First-principles data

r²SCAN predicts that an O atom (bonded to 2 In and 1 Ga; 3.64 Å from the defect) at an O vacancy with one H 3.2 Å away (charge -1; as H on metal; the missing O was bonded to 3 In and 1 Ga; the metals nearest to the vacant site are Ga at 1.7 Å, In at 1.8 Å, In at 2.5 Å, Ga at 3.6 Å and Ga at 3.7 Å) in In-Ga-O in the amorphous phase (In:Ga at. ratio 1:1) (remark: such values missed their lab check; a learned potential made the glass; metals trap two of the electrons, and in HSE06 such forms are almost never as stable as charge +1) has a quadrupole coupling C_Q of ¹⁷O of 5.13 MHz and a field-gradient asymmetry η of 0.57.
HSE06 on r2SCAN geometries predicts that an O atom (bonded to 2 In and 2 Ga; 2.49 Å from the defect) at interstitial H (charge +1; as a hydroxyl; nearest metals Ga at 2.3 Å, In at 2.6 Å, In at 2.6 Å, Ga at 2.7 Å and Ga at 2.7 Å) in In-Ga-O in the amorphous phase (In:Ga at. ratio 1:2) (remark: such values missed their lab check; a learned potential made the glass) has a quadrupole coupling C_Q of ¹⁷O of 1.06 MHz.
LAK on r2SCAN geometries gives an O atom (bonded to 4 Zn; 3.55 Å from the defect) at an O vacancy (charge +2; the missing O was bonded to 1 Ga and 3 Zn; nearest metals Zn at 2.0 Å, Zn at 2.4 Å, Zn at 2.6 Å, Ga at 2.6 Å and Zn at 3.0 Å) in Ga-Zn-O in the amorphous phase (Ga:Zn at. ratio 1:5) (remark: such values missed their lab check; a learned potential made the glass) a quadrupole coupling C_Q of ¹⁷O of -2.40 MHz.
LAK on r2SCAN geometries predicts that an O atom (bonded to 1 Ga and 2 Zn at 1.78 to 1.97 Å) in amorphous 2:1:3 indium-gallium-zinc oxide (defect-free, melt-quenched sample 7) (remark: such values missed their lab check; a learned potential made the glass) has a quadrupole coupling C_Q of ¹⁷O of 4.93 MHz.